When ScNb [#11] is calculated with r2SCAN, the ε″ (interband, 3 eV) is 17 and the ε″ (interband, 5 eV) is 7.8.
When C6H8Cl4N4Pd [P21/c] is calculated with r²SCAN + SOC, the spin-orbit-induced spin splitting in the valence band is 0.00 meV, the valence-band spin-splitting strength α$_v$ is 0.00 eV Å, the conduction-band spin splitting is 0.00 meV and the spin-splitting coefficient α for conduction electrons is 0.00 eV Å.
When Ba$_8$P$_3$NCl$_4$ [#166] is calculated with r²SCAN+rVV10, the minimum barium–nitrogen bond distance d$_{min}$ is 2.91 Å, the minimum barium–phosphorus bond distance d$_{min}$ is 3.11 Å and the minimum barium–chlorine bond distance d$_{min}$ is 3.32 Å.
When Na$_2$MnGaS$_4$ [#82] is calculated with HSE06, the calculated VBM–CBM gap is 1.82 eV.
When La$_4$Au$_2$O$_9$ [#60] is calculated with r2SCAN, the energy offset between the first and second valence bands is 0.00 eV.
When Sc$_2$Ni$_2$Pt [#127] is calculated with r2SCAN, the Sc 3d contribution to N(E$_F$) in states per eV per Sc atom is 0.57, the Ni 3d contribution to N(E$_F$) in states per eV per Ni atom is 0.40 and the Pt 5d contribution to N(E$_F$) in states per eV per Pt atom is 0.23.
We ran r2SCAN on Hf2Ni2Ga [P4/mbm] and found that its reflectance (λ = 450 nm) is 49 %, its reflectance (λ = 550 nm) is 51 %, its reflectance (λ = 633 nm) is 54 % and its reflectance (λ = 650 nm) is 55 %.
When C$_{22}$H$_{34}$CoN$_2$O$_{20}$Zn [#2] is calculated with r²SCAN+U+rVV10, the V/N is 8.7 Å^3/atom.
We ran r2SCAN on Fr$_2$GdF$_6$ [#189] and found that its electric field gradient V$_{zz}$ at Fr is 20.0 ×10²¹ V/m², its EFG asymmetry (Fr) is 0.00, its electric field gradient V$_{zz}$ at Gd is -1.01 ×10²¹ V/m², its EFG asymmetry (Gd) is 0.00, its Gd quadrupolar coupling magnitude is 31.0 MHz and its frequency of the uppermost Gd NQR line is 15.5 MHz.
When RbB$_3$O$_5$ [#19] is calculated with r2SCAN, the bulk modulus K is 25 GPa.
When CoAlIrO$_6$ [#163] is calculated with HSE06, the calculated VBM–CBM gap is 1.17 eV.
We ran r2SCAN on ScZr$_2$Ag [#51] and found that its number of interstitial electrons per formula unit is 0.05.
We ran r2SCAN on PtCu$_4$Zn$_5$ [#123] and found that its number of electrons in occupied 5d states per Pt atom is 9.3, its occupied Pt 5d band center relative to the Fermi level is -3.70 eV, its number of electrons in occupied 3d states per Cu atom is 9.8, its occupied Cu 3d band center relative to the Fermi level is -3.44 eV, its number of electrons in occupied 3d states per Zn atom is 10 and its occupied Zn 3d band center relative to the Fermi level is -7.74 eV.
When ScNb$_2$Ga$_4$ [#139] is calculated with r2SCAN, the distance between nearest gallium atoms is 2.62 Å, the minimum niobium–gallium bond distance d$_{min}$ is 2.76 Å and the minimum scandium–gallium bond distance d$_{min}$ is 2.82 Å.
We ran r²SCAN shifted to the HSE06 gap on KZrVO$_5$ [#15] and found that its refractive index at 589 nm in a direction 13° from the a axis is 1.97, its n$_b$(589 nm) is 2.02 and its principal index of refraction at λ = 589 nm with vibration direction 11° from c is 2.07.
When Ca4BiAsI2 [No. 10] is calculated with r²SCAN+rVV10, the ΔE$_f$ is -1.49 eV per atom.